thermal ALD of Ru on Ru(0001) from Ru(dmpd)2, then chd (doses: 10 Pa for 2 s then 100 Pa for 10 s, with 5 s purges, chd: 1,3-cyclohexadiene, dmpd: 2,4-dimethylpentadienyl) was studied in a mean-field microkinetic model on RPBE//rev-vdW-DF2 (worse than guessing on published processes) (remark: this model missed its lab check; the model has no sink for the precursor's carbon, so any that stays limits growth; no growth of Ru, with solid C favoured; that may be false, as this functional puts deposition too far uphill), where its net areal density of Ru atoms added per cycle at 200 °C equals 0.00 atoms/nm², its net areal density of Ru atoms added per cycle at 300 °C equals 0.00 atoms/nm² and its net areal density of Ru atoms added per cycle at 400 °C equals 0.00 atoms/nm².
Within a mean-field microkinetic model on rev-vdW-DF2 (worse than guessing on published processes), thermal ALD of RuSi on Ru/Si-terminated CsCl-type RuSi(110) from Ru(acac)2(CO)2, then SiH3CH3 (doses: 10 Pa for 2 s then 100 Pa for 10 s, with 5 s purges, acac: acetylacetonate) (remark: this model missed its lab check; the model has no sink for the precursor's carbon, so any that stays limits growth; saturation is unsure, as dense layers rebuild the surface; no growth of RuSi, with solid SiO2 favoured; that may be false, as this functional puts deposition too far uphill) is found to have a net areal density of Ru atoms added per cycle at 200 °C of 0.00 atoms/nm², a net areal density of Si atoms added per cycle at 200 °C of 0.00 atoms/nm², a net areal density of Ru atoms added per cycle at 300 °C of 0.00 atoms/nm² and a net areal density of Si atoms added per cycle at 300 °C of 0.00 atoms/nm².